DFT (LDA) predicts that Ga$_5$Al$_3$N$_3$Sb$_3$As$_2$ in No. 156 (remark: doubtful: the cell and its end members may not have kept one structure) has a Ga$_5$Al$_3$N$_3$As$_5$–Ga$_5$Al$_3$N$_3$Sb$_5$ mixing energy (P3m1 endmembers as reference) of 7.201 meV per atom.